First-principles data

## β1-NiZn in P4/mmm
r2SCAN+rVV10 results
average DOS within approximately ±0.4 eV of the Fermi level: 0.340 states/eV per atom

## Au4Ag in R-3m
PET-OMat-S (machine-learned potential) results
incompressibility: 124 GPa

## S5Te3W4 in Cm
PBE+D3(BJ) results
unit-cell parameter a: 26.50 angstrom
length of lattice vector b: 3.281 angstrom
c: 5.617 angstrom

## CoCrIrPb (110) in F-43m, d_slab = 4.5 Å
DFT (PBE) results
remark: doubtful: the run may have ended in a false, metastable or unconverged electronic or spin state
specific surface energy: 0.79 J m⁻²

## SSeZn2 in Cm
Stillinger-Weber (force field) results
volume per atom: 21.4 Å3/atom

## MoS7TeW3 in Cm, free-standing 2D crystal, layer count 1
DFT-LDA results
calculated Eg: 1.59 eV

## HfMoO5 in Cm, (010) surface, 7.7 Å film
PET-MAD-S 1.6 (machine-learned potential) results
specific surface energy: 0.34 J m⁻²

## AuInO2 in R-3m
SevenNet-l3i5 (machine-learned potential) results
formation energy per atom: -0.99 eV per atom

## Ag (111) in Fm-3m, d_slab = 7.2 Å
DFT (PBE) results
remark: doubtful: the differences between the cells may be largely numerical noise or rounding
average DOS within approximately ±0.2 eV of the Fermi level: 0.306 states/eV per atom

## CGeSi2 (11-20) in P3m1, d_slab = 8.5 Å
DFT (PBEsol) results
specific surface energy: 0.37 J m⁻²

## InAl2GaO6 in R3
SevenNet-l3i5 (machine-learned potential) results
G_VRH: 98.52 GPa
E_Hill: 252.6 GPa
elastic constant C11: 367.4 GPa
elastic constant C12: 155.3 GPa
elastic constant C13: 100.7 GPa
elastic constant C33: 306.4 GPa

## Al2CHf4N (11-20) in P-3m1, d_slab = 4.8 Å
DFT (PBEsol) results
specific surface energy: 2.37 J m⁻²